compound, theory, remark, result
Zn adatom on W(110), r²SCAN+rVV10, -, "nearest-neighbor W distance at the saddle point of the minimum-barrier hop 2.59 angstrom; adatom height at the transition state of the easiest hop, relative to the clean surface's outermost atom 2.17 angstrom; Bader charge at the saddle point of the lowest-barrier hop 0.02 e; size of the adatom's Hirshfeld spin moment at the activated state of the easiest hop 0.00 μ_B"
isolated Al adatom on Al(111) with in-surface W at a concentration of 1/4 ML, r²SCAN+rVV10, the added element's arrangement is assumed, "d(ad–W), shortest, most stable site 2.53 angstrom; height above the topmost atom of the clean surface at the most stable adsorption site 1.96 angstrom; unsigned Hirshfeld spin moment of the adatom in its ground-state adsorption site 0.00 μ_B"